{"formula": "ZrTiCoPd", "sg": "P4mm", "case": "(110) surface plane, film thickness 6.3 Å", "xc": "DFT (PBEsol)", "calculated electronic band gap [eV]": 0.00}
{"formula": "Ag₇InSn₂", "sg": "C2/m", "xc": "PET-OMat-S (machine-learned potential)", "incompressibility [GPa]": 70}
{"formula": "Fe₅Ni₆Si", "sg": "C2/m", "case": "neutral missing Ni atom (VNi) (next to 7 Fe, 4 Ni and 1 Si), 24-atom supercell, referenced to the pure elements", "xc": "hybrid DFT (HSE06)", "remark": "doubtful: it includes the strain energy of another functional's geometry", "formation energy [eV]": 1.78}
{"formula": "LaTiO3", "sg": "C2/m", "xc": "HISS+SOC", "remark": "doubtful", "calculated electronic band gap [eV]": 0.32, "experiment": "LaTiO3 (perovskite): band gap = 0.2 eV (Mott insulator)"}
{"formula": "MgCdZnSe3", "sg": "P3m1", "case": "P substituting for Se (next to 1 Cd and 3 Mg), 1 in 12", "xc": "DFT (r2SCAN)", "a-axis lattice constant [Å]": 4.148, "c lattice constant [Å]": 10.35, "mean dopant–neighbour distance over the 4 closest atoms [Å]": 2.498, "relative variation of the volume per atom [%]": -0.740}
{"formula": "LaPdRh₃Hg", "sg": "R3m", "xc": "revTPSS", "density of states within about 0.4 eV of the Fermi energy [states/eV per atom]": 1.121, "E_mix (ref. LaPd₄Hg and LaRh₄Hg, both F4̄3m) [meV per atom]": 27.02}
{"formula": "AlBAs2", "sg": "R3m", "case": "(11-20) surface, 9.2 Å film", "xc": "HISS", "E_vac − E_CBM [eV]": 4.32}
{"formula": "MgCu4P2", "sg": "P42/mnm", "case": "(001) surface, 5.6 Å film", "xc": "DFT (r2SCAN)", "avg. NN distance rNN [Å]": 2.292, "extent of the slab's atomic coordinates along the surface normal [Å]": 4.255, "separation of the closest pair of atoms [Å]": 2.242}
{"formula": "Sr₆PtBi₂", "sg": "P6̄2m", "case": "(101̄0) surface plane, film thickness 22.9 Å", "xc": "r2SCAN+SOC", "density of states within about 0.2 eV of the Fermi energy [states/eV per atom]": 0.604}
{"formula": "CoSn₈", "sg": "P6̄2m", "case": "(101̄0) surface plane, film thickness 6.9 Å", "xc": "DFT (r2SCAN)", "avg. NN distance rNN [Å]": 2.772, "extent of the slab's atomic coordinates along the surface normal [Å]": 4.857, "separation of the closest pair of atoms [Å]": 2.567}
{"formula": "ordered W₀.₂Mo₀.₈S₂", "sg": "Cm", "xc": "HSE06+D3(BJ)", "calculated smallest valence-to-conduction band gap at the same k-point [eV]": 1.920, "harmonic mean of the directional hole effective masses [m_0]": 0.657, "experiment": "W0.2Mo0.8S2 (alloy, P63/mmc): optical gap = 1.82 eV (monolayer, PL emission energy, photoluminescence)"}
{"formula": "Ti6In2O", "sg": "P-3m1", "case": "(10-10) surface, 5.1 Å film", "xc": "hybrid DFT (HSE06)", "remark": "doubtful: it includes the strain energy of another functional's geometry", "γ_surf [J m⁻²]": 1.79}
{"formula": "Mo₃RuCo₂Si₃", "sg": "P3m1", "case": "(112̄0) surface plane, film thickness 3.9 Å", "xc": "DFT (r2SCAN)", "electron work function [eV]": 4.43}
{"formula": "K₂CdN₁₂", "sg": "C2/m", "case": "neutral missing N atom (VN) (site 4 of 6), 45-atom simulation cell", "xc": "DFT (PBEsol)", "average outward breathing displacement of the defect's nearest neighbours [Å]": -0.180, "displacement d_max of the most displaced host atom [Å]": 0.381}
{"formula": "LaCoN₃", "sg": "C2/m", "case": "neutral F interstitial (Fᵢ), 30-atom simulation cell", "xc": "PBEsol+DMFT", "maximum PM-phase persistent d-shell moment [μB]": 0.268, "maximum short-time (τ = 0) d-shell moment [μB]": 1.408}
{"formula": "Hf2ZnIn", "case": "(110) film, about 8 Å thick", "xc": "HISS+SOC", "electron work function [eV]": 4.02}